First-principles data

Compound & Space group & System & Functional & Remark & Result \\
\hline
amorphous In-Ga-Zn oxide (In:Ga:Zn = 3:1:1) & - & O atom (bonded to 3 In at 2.05 to 2.11 Å), defect-free, quenched sample 1 & LAK on r2SCAN geometries & such values missed their lab check; a learned potential made the glass & ¹⁷O quadrupole coupling constant (C_Q) 5.58 MHz \\
V_O defect in amorphous In-Ga-Zn oxide, In/Ga/Zn = 3/1/2 & - & mean over 3 sites with 2 In + 1 Ga around the O site & DFT-HSE06 & a learned potential made the glass; not checked against measurements & lowest one-hop vacancy diffusion barrier, q = +2 0.64 eV \\
Mo thermal ALD on Mo(110) with MoCl$_4$ as the precursor and H$_2$ as the co-reactant & - & doses: 10 Pa for 2 s then 100 Pa for 10 s, with 5 s purges & a mean-field microkinetic model on optB88-vdW//rev-vdW-DF2 (worse than guessing on published processes) & this model missed its lab check; near this end, the outcome rests on a by-product's vapour pressure, which is very unsure & lower limit of the ALD temperature window (scanned from 50 to 400 °C) 375 °C \\
adsorbed HBr on the silicon-terminated (210) surface of TiSi (indexed with b < c < a) & - & - & rev-vdW-DF2 & - & ΔE$_{ZPE}$ upon adsorption 0.04 eV; Bader net charge Q$_{ads}$ -0.03 e; ΔΦ (after minus before adsorption) at one adsorbate per 0.97 nm² -0.45 eV; upper end of the adsorbate's harmonic vibrational spectrum 2307 cm^-1 \\
reaction MoF6* + Si* → MoF5* + SiF* on Si-terminated tetragonal MoSi2(112) precovered with 16.9 Si per nm² & - & 1.24 nm² cell & RPBE//rev-vdW-DF2 & the layer rearranges into a lower form than its reference; the surface itself rearranges; the layer has a lower arrangement that the search missed; the path may rise further; only an estimate, as no saddle converged & activation energy relative to the separately adsorbed reactants 1.44 eV \\
gaseous RuCpEt & - & name: (cyclopentadienyl)(ethyl)ruthenium & ωB97X-D3(BJ) & - & ZPE 4.056 eV \\
gaseous SiHCl2SiHI2 & - & - & ωB97X-D3(BJ) & - & dipole moment 0.48 D \\
F in an interstitial site at the commensurate Al$_3$Sc(111)/low-quartz SiO$_2$(0001) interface with O termination on the SiO$_2$ side & - & one solute atom per 0.87 nm², matched at 3:4 surface cells, rotated by 30°, SiO2 strained by 1.7% and 1.7% & DFT-PBEsol & the same calculation in r2SCAN missed its lab check; an idealized interface, with no sites tried inside the SiO2; the partner has distorted; a lower structure may exist; the conductor would break within itself first; the fracture surfaces are metastable; the bare oxygen-rich face may have a lower form & Rice-Wang strengthening energy per solute atom (positive = strengthening, negative = embrittling), solute remaining on the Al$_3$Sc surface 0.13 eV \\
amorphous SiO$_2$ with 4.1 OH groups/nm² & - & N atom (in C3H9HfNO; bonded to 2 C and Hf) of the adsorbed product of the step (O)2Hf(NEtMe)2* + H2O → (O)2Hf(NEtMe)(OH)* + HNEtMe (earlier: Hf(NEtMe)4 binds at O-H and loses NEtMe as HNEtMe, then the grafted group loses NEtMe as HNEtMe to another O-H), coverage 0.69 per nm² & HSE06 ΔSCF on r2SCAN+rVV10 geometries & not checked against measurements; one small patch, and a learned potential made the glass; the surface is metastable, as it has a lower form; the product may have lower forms & N 1s core-level shift relative to N bonded to 2 C and one Hf in gas-phase Hf(NEtMe)4 0.58 eV \\
SiH$_2$Cl$_2$(a) → SiH$_2$Cl(a) + Cl(a) on the Cu(111) facet & - & - & optB88-vdW//rev-vdW-DF2 & not checked against measurements & Δ$_r$E for separately adsorbed species -0.48 eV \\
gas-phase EI fragmentation pathway InClI + e⁻ → InCl + I⁺ + 2e⁻ & - & - & r2SCAN-D4//ωB97X-D3(BJ) & not checked against measurements & 0 K thermochemical limit for the reaction 11.42 eV \\
Rh(CO) adsorbed on AlCl-precovered Rh(111) with 9.9 AlCl per nm² & - & 1.01 nm² cell & rev-vdW-DF2 & the surface itself rearranges; the layer rearranges into a higher form than its reference, and a lower one may exist & Bader net charge Q$_{ads}$ -1.24 e; work function change upon adsorption, ΔΦ 0.90 eV; upper end of the adsorbate's harmonic vibrational spectrum 1995 cm^-1 \\
amorphous In-Zn oxide (In:Zn = 2:1) & - & O atom (bonded to 2 In and 2 Zn at 1.94 to 2.27 Å), defect-free, quenched sample 1 & DFT-r2SCAN & such values missed their lab check; a learned potential made the glass & ¹⁷O quadrupole coupling constant (C_Q) -0.83 MHz; asymmetry parameter of the nuclear quadrupole interaction 0.81 \\
ZnInGaO$_4$ (indium gallium zinc oxide) & R3m & hafnium-on-gallium substitution (HfGa), with the pure elements as reservoirs & r2SCAN with HSE06 band edges & not checked against measurements & formation energy with the Fermi level at midgap -4.88 eV; ground-state defect charge for E$_F$ − E$_V$ = E$_g$/2 1 e \\
a-Si$_3$N$_4$ with 4.3 NH$_2$/nm² and 4.3 NH/nm² & - & reaction N-H* + MoCl5 → N-MoCl4* + HCl at a full inhibitor layer of dichlorodimethylsilane (bound by SiMe2Cl2 + H* → SiC2H6Cl* + HCl; 2.6 per nm²), 1.16 nm² cell & optB88-vdW//r2SCAN+rVV10 & not checked against measurements; from a constrained structure, not a true saddle; its edge-sharing tetrahedra may be unusually reactive; one patch of a glass that a learned potential made; the slab has a lower form & transition-state level, with the zero of energy at the separated reactants 0.27 eV; inhibitor-induced shift in transition-state energy (inhibited minus uninhibited surface, each at its best site) 1.29 eV \\
CHOH* → CH* + OH* on Si-terminated PtSi(011) (b < a < c) & - & - & harmonic transition-state theory on rev-vdW-DF2 & this method missed its lab check on barriers & log10(k$_1$/s⁻¹), forward step, T = 200 °C 4.7; log10(k$_1$/s⁻¹), forward step, T = 300 °C 6.0; log10(k$_1$/s⁻¹), forward step, T = 400 °C 6.9 \\
gaseous ZnFBr & - & name: bromofluorozinc & binary-encounter-Bethe (BEB) theory on Hartree-Fock orbitals with an ωB97M-V threshold & not checked against measurements & k$_{ion}$ (Maxwellian electrons, k$_{BT}$ = 2 eV) 1.5e-16 m³/s; k$_{ion}$ (Maxwellian electrons, k$_{BT}$ = 3 eV) 1.4e-15 m³/s; k$_{ion}$ (Maxwellian electrons, k$_{BT}$ = 5 eV) 9.4e-15 m³/s; k$_{ion}$ (Maxwellian electrons, k$_{BT}$ = 10 eV) 4.9e-14 m³/s \\
amorphous 2:1:2 indium-gallium-zinc oxide & - & Zn atom (bonded to 4 O at 1.96 to 2.10 Å), defect-free, quenched sample 2 & DFT-r2SCAN & such values missed their lab check; a learned potential made the glass & ⁶⁷Zn quadrupole coupling C_Q (eQV_zz/h) 30.0 MHz; asymmetry parameter of the nuclear quadrupole interaction 0.14 \\
Y-doped polar orthorhombic ZrO$_2$ (Pca2₁) with Y on 6.25% of cation sites, compensating vacancies on 1.56% of O sites, and the dopants filling adjacent cation planes normal to b in turn & - & stress-free, Zr30Y2O63 cell, uniform polarization reversal with the polar and spacer layers swapping roles & r2SCAN+rVV10 & - & average displacement of the anions with respect to the cations 0.530 angstrom; average effective charge carried by an anion during switching -1.97 e \\
electron-attachment-induced cleavage of vapor-phase AsHF into neutral AsF and the atomic hydrogen anion & - & - & ωB97M-V//ωB97X-D3(BJ) & not checked against measurements & 0 K thermochemical limit for the reaction 2.02 eV \\
free-standing wurtzite (P6_3mc) GaN(11-20) slab with 10 cation layers & - & bare & r2SCAN+rVV10 & not checked against measurements; the k-mesh can miss a band edge & ionisation potential averaged over the two faces 6.10 eV; mean electron affinity of the two faces 3.92 eV; calculated band-gap energy (counting any surface states) 2.17 eV \\
gas-phase dissociative electron attachment e⁻ + AlCl2(dmae) → AlCl(dmae) + Cl⁻ & - & dmae: 2-dimethylaminoethoxo & ωB97M-V//ωB97X-D3(BJ) & not checked against measurements & 0 K thermochemical limit for the reaction 1.95 eV \\
gas-phase reaction Zr(NHMe)(NMe2)3 → ZrH(NMe2)3 + HN=CH2 & - & - & transition-state theory on ωB97M(2)//PBE0-D3(BJ) & not checked against measurements; the saddle lies below the separated products & common logarithm of the unimolecular rate coefficient in the high-pressure limit (s⁻¹), 200 °C -6.9; common logarithm of the unimolecular rate coefficient in the high-pressure limit (s⁻¹), 300 °C -3.5; common logarithm of the unimolecular rate coefficient in the high-pressure limit (s⁻¹), 400 °C -1.1 \\
Ru(0001), with a quarter layer of O in hcp hollows (2×2) & - & aniline adsorbed, 1.01 nm² cell & transition-state theory on r2SCAN+rVV10 & not checked against measurements & activation energy for molecular desorption from the Arrhenius equation at 250 °C 1.65 eV; log10 A (s⁻¹), molecular desorption, 250 °C 17.9; log10[k$_{des}$,mol (s⁻¹)] at 150 °C -1.8; log10[k$_{des}$,mol (s⁻¹)] at 250 °C 2.0; log10[k$_{des}$,mol (s⁻¹)] at 350 °C 4.5; log10[k$_{des}$,mol (s⁻¹)] at 450 °C 6.3 \\